| formula | symmetry | theory | reflectivity at 450 nm [%] | reflectivity at 550 nm [%] | reflectivity at 633 nm [%] | reflectivity at 650 nm [%] |
|---|---|---|---|---|---|---|
| TaNb2B6 | P6/mmm | DFT (r2SCAN) | 65 | 72 | 69 | 70 |
| Ti2IrCu | Fm-3m | DFT (r2SCAN) | 47 | 42 | 38 | 43 |
| SrNiAuP | P4/nmm | DFT (r2SCAN) | 39 | 47 | 52 | 54 |
| V8Os | I4/mmm | DFT (r2SCAN) | 53 | 57 | 56 | 56 |
| HfCoRuGa | F-43m | DFT (r2SCAN) | 48 | 45 | 53 | 54 |
| Ca4PdAg3 | Pmm2 | DFT (r2SCAN) | 59 | 65 | 68 | 68 |
| Ca2CuIn6Sn2 | P4/mmm | DFT (r2SCAN) | 77 | 77 | 75 | 75 |
| Ba2Sn2Sb2As | C2/m | r2SCAN+rVV10 | 50 | 42 | 39 | 40 |
| LaPdAgSi2 | I-4m2 | DFT (r2SCAN) | 44 | 43 | 47 | 48 |
| RhPd6Au | P4/mmm | DFT (r2SCAN) | 67 | 69 | 72 | 73 |
| Mg2TaIr3 | Cmmm | DFT (r2SCAN) | 47 | 48 | 51 | 51 |
| Sc5Ni3 | P6_3/mcm | DFT (r2SCAN) | 55 | 55 | 49 | 49 |
| La2MgIn3 | Fmmm | DFT (r2SCAN) | 50 | 53 | 60 | 60 |
| Ti2Rh3Sn | P-3m1 | DFT (r2SCAN) | 48 | 45 | 47 | 47 |
| Mg4AuIn | Pmmm | DFT (r2SCAN) | 73 | 67 | 62 | 62 |
| Ti3Mo2Ga | Cmmm | DFT (r2SCAN) | 53 | 59 | 60 | 60 |
| HoPdSn | Pnma | DFT (r2SCAN) | 38 | 44 | 50 | 51 |
| CrMn5Fe2 | I4/mmm | DFT (r2SCAN) | 53 | 62 | 62 | 62 |
| ScNbRu2 | P4/mmm | DFT (r2SCAN) | 54 | 58 | 57 | 56 |
| Pd2CuZn6 | P6/mmm | DFT (r2SCAN) | 48 | 57 | 71 | 73 |
| Mg6Pt5Ag | P2/m | DFT (r2SCAN) | 62 | 62 | 67 | 67 |
| ZrCo2Zn | Fm-3m | DFT (r2SCAN) | 55 | 50 | 53 | 54 |
| La4Al13 | C2/m | DFT (r2SCAN) | 64 | 64 | 64 | 64 |
| TiSnS4 | C2/m | r2SCAN+rVV10 | 26 | 35 | 35 | 34 |